[DFT-r2SCAN] LaTcO4Cl (C2/m): mean Bader basin volume (La) = 18.5 Å³, mean Bader basin volume (Tc) = 12.6 Å³, mean Bader basin volume (O) = 16.9 Å³, mean Bader basin volume (Cl) = 33.0 Å³
[DFT-r2SCAN] Co3Ni7 (#38) (remark: metallic, and in good metals electrons carry most of the heat): bulk over shear modulus = 2.06, longitudinal sound speed = 6.25 km/s, transverse sound speed = 3.39 km/s, mean sound speed = 3.79 km/s, Debye temperature = 513 K, minimum lattice thermal conductivity = 1.5 W/(m K)
[DFT-r2SCAN] Y2InN (R-3m): states at the Fermi level = 0.51 per eV per atom
[r2SCAN+rVV10] Na2SnGeCl6 (#146): electron effective mass = 1.20 m_e
[DFT-r2SCAN] Ca3PdGa2 (#62): mean Bader basin volume (Ca) = 16.3 Å³, mean Bader basin volume (Pd) = 30.5 Å³, mean Bader basin volume (Ga) = 38.3 Å³
[r2SCAN+rVV10] AuGa5Te8 (#5): energy above hull = 4 meV/atom, cohesive energy = 3.13 eV/atom, density = 6.10 g/cm³, formation energy with spin-orbit coupling = -0.335 eV/atom
[DFT-r2SCAN] LaMoBO6 (#14): elastic constant (C44) = 52.6 GPa, elastic constant (C55) = 30.2 GPa, elastic constant (C66) = 23.6 GPa, elastic constant (C15) = -7.4 GPa, elastic constant (C25) = -5.8 GPa, elastic constant (C35) = 5.6 GPa
[r2SCAN+U] NiCr2Ti3(PO4)6 (#1): field gradient Vzz (Ni) = -2.42 ×10²¹ V/m², field gradient's asymmetry (Ni) = 0.91, quadrupole coupling size (Ni) = 9.47 MHz, highest NQR line (Ni) = 5.34 MHz
[DFT-r2SCAN] Ca2ScIrO6 (#12): states at the Fermi level per eV per atom of its element (Ca 3d) = 0.034, states at the Fermi level per eV per atom of its element (Sc 3d) = 0.077, states at the Fermi level per eV per atom of its element (Ir 5d) = 1.52, states at the Fermi level per eV per atom of its element (O 2p) = 0.17
[DFT-HSE06] Cs2Ag2VTe4 (C222): calculated band gap = 0.9 eV
[DFT-HSE06] KZnPuTe3 (Cmcm): calculated least direct gap = 1.78 eV
[DFT-r2SCAN] Co2GaAl (P4/mmm): quadrupole coupling size (Ga) = 2.68 MHz, highest NQR line (Ga) = 1.34 MHz, field gradient Vzz (Al) = -0.66 ×10²¹ V/m², field gradient's asymmetry (Al) = 0.00, quadrupole coupling size (Al) = 2.34 MHz, highest NQR line (Al) = 0.701 MHz
[DFT-r2SCAN] Zr4AuC2As (#187): mean Bader charge (Zr) = 1.78 e, mean Bader charge (Au) = -1.38 e, mean Bader charge (C) = -2.16 e, mean Bader charge (As) = -1.42 e
[DFT-r2SCAN] CuAl2-type dimanganese boride: mean Bader basin volume (Mn) = 9.6 Å³, mean Bader basin volume (B) = 8.3 Å³
[DFT-r2SCAN] BaAg2Zn (#160): unscreened plasma energy of free electrons = 4.69 eV, least unscreened plasma energy over polarisations = 2.82 eV, lowest plasmon = 7.40 eV, plasmonic quality −ε1/ε2 at 633 nm = 1.0, sunlight absorbed by an opaque piece = 34 %, daylight through a 10 nm film = 46 %
[DFT-r2SCAN] CaRhCu4 (F-43m): volume = 14 Å³/atom